A neutral Cu vacancy (site 1 of 3) in tetragonal Cu4GaSn3Sr2 [P-4m2] (30-atom cell) was studied in HISS, where its electronic DOS in a window of about ±0.4 eV centered on the Fermi energy equals 0.370 states/eV per atom.